Computed values

GdCo2B2, (101) film, about 10 Å thick / DFT-PBEsol / average DOS within approximately ±0.2 eV of the Fermi level 0.520 states/eV per atom / spin polarization near the Fermi level 6.86 % / maximum site-projected spin moment 6.992 Bohr magnetons
ScIrGa (space group Pnma), (100) surface, 6.3 Å film / HISS / average DOS within approximately ±0.2 eV of the Fermi level 0.488 states/eV per atom
CuWTi, film with its surfaces parallel to the (100) planes, about 8 Å thick, orientation given in the ordered crystal's axes, with silver in place of the outermost copper / N12 / average DOS within approximately ±0.2 eV of the Fermi level 0.973 states/eV per atom / spin polarization near the Fermi level 0.74 % / maximum site-projected spin moment 0.022 Bohr magnetons
MgBa5(110) (space group P4/mmm, tetragonal), 12.3 Å thick / AM05 / average DOS within approximately ±0.2 eV of the Fermi level 1.142 states/eV per atom